We ran DFT-r2SCAN on the (001) surface of BaAg2GeS4 in I222 (11.9 Å film) and found that its E_vac − E_CBM is 3.53 eV. When AlSr2BaO in P4/mmm, No. 123 is calculated with DFT-HSE06, the mean atomic volume is 29.3 Å^3/atom. When Cs5CuSb2 in R-3m is calculated with MVS, the electron effective mass is 0.48 m₀. When the (0001) surface of trigonal Na3InCl6 in P-31c (6.2 Å film) is calculated with DFT-PBEsol, the specific surface energy is 0.17 J/m². We ran DFT-r2SCAN on substitutional tin on the phosphorus site (site 3 of 3) in Ga8P7As in R3, No. 146 (site fraction 1/14) and found that its cell length a is 9.613 Å, its c is 11.62 Å, its avg. dopant–NN distance (4 neighbors) is 2.619 Å and its per-atom volume change ΔV/V0 is 1.961 %. When substitutional iodine on the selenium site (site 4 of 7) in Hf4Se7Te in P3m1, No. 156 (site fraction 1/21) is calculated with r2SCAN+rVV10, the electronic DOS in a window of about ±0.4 eV centered on the Fermi energy is 0.232 states/eV per atom. When BiCuSr (11-20) in R3m, No. 160 (film thickness 4.6 Å) is calculated with DFT-r2SCAN, the average nearest-neighbor distance is 2.821 Å, the separation of the film's two opposite outermost atomic planes is 3.915 Å and the separation of the closest pair of atoms is 2.592 Å. When a (001) film of Pd2Au4In3 (about 8 Å thick (on the ordered crystal's own axes), with Ag for the outermost In) is calculated with WC, the work function Φ is 4.70 eV. When a neutral manganese-on-gold antisite (14-fold site) in Au3Mn2 in Fmmm, No. 69 (30-atom cell, Mn-rich growth conditions) is calculated with MACE-MPA-0 (machine-learned potential), the energy of formation is 0.86 eV. When Ti2HfSi2 (1 0 1) in P4/mbm, No. 127 (film thickness 9.0 Å) is calculated with DFT-HSE06, the theoretical band gap is 0.00 eV. We ran r2SCAN-L on a neutral vacant tantalum site (site 1 of 2) in Mo4WTa3 in P4/mmm, No. 123 (pure-element reservoirs, 32-atom supercell) (remark: doubtful: it includes the strain energy of another functional's geometry) and found that its energy of formation is 4.75 eV. When AmRbO2F2 (11-20) in R-3m, No. 166 (film thickness 8.5 Å) is calculated with DFT-PBEsol, the average nearest-neighbor distance is 2.156 Å, the separation of the film's two opposite outermost atomic planes is 6.802 Å and the separation of the closest pair of atoms is 1.816 Å. We ran DFT-PBEsol on the (100) surface of LaAu2ZnGa in I-4m2 (4.3 Å film) and found that its specific surface energy is 1.18 J/m². When substitutional scandium on the zirconium site in Bi2FeZr3Hf3 in P31m, No. 157 (site fraction 1/9) is calculated with DFT-PBEsol, the electronic DOS in a window of about ±0.4 eV centered on the Fermi energy is 0.901 states/eV per atom. We ran mBEEF on the (11-20) surface of CrMo2CN2 in P-6m2 (8.5 Å film) and found that its electronic DOS in a window of about ±0.2 eV centered on the Fermi energy is 0.470 states/eV per atom. When substitutional chlorine on the oxygen site (4-fold site) in perovskite gadolinium chromite (site fraction 1/24) is calculated with EV93 (remark: not the ground state; doubtful), the total magnetic moment per cell is 80.15 Bohr magnetons and the maximum site-projected spin moment is 6.765 Bohr magnetons. We ran DFT-HSE06 on ZnCd2SSe2 in P3m1, No. 156 and found that its theoretical minimum direct energy gap is 1.730 eV. We ran DFT (LDA) on a neutral vacant sulfur site (site 2 of 5) in MoW3S5Te3 in Pm, No. 6 (24-atom supercell) and found that its total magnetic moment per cell is 0.056 Bohr magnetons and its maximum site-projected spin moment is 0.019 Bohr magnetons. When Si4GeSn3 in P3m1, No. 156 is calculated with revTPSS, the electronic DOS in a window of about ±0.4 eV centered on the Fermi energy is 0.053 states/eV per atom. When HgZnCd4S6 in Cm, No. 8 is calculated with optB88-vdW, the mean atomic volume is 25.1 Å^3/atom. When SmRh in Pm-3m is calculated with PET-OMat-S (machine-learned potential), the bulk elastic modulus is 98 GPa. We ran rev-vdW-DF2 on CrMo2W in P4/mmm, No. 123 and found that its electronic DOS in a window of about ±0.4 eV centered on the Fermi energy is 0.750 states/eV per atom. When an atomically thin sheet of Ge2SeTe in R3m, No. 160 (3-layer) is calculated with rev-vdW-DF2 (remark: doubtful), the work function Φ is 3.80 eV. When RuYSi (1 0 0) in P4/nmm, No. 129 (film thickness 14.6 Å) is calculated with HISS, the work function Φ is 3.70 eV.